DFT results

HSE06 predicts that triclinic Ca4Bi4O8IBr2Cl (P1, #1) has a mean bond length at the Cl site for 22-fold coordination of 3.783 Å.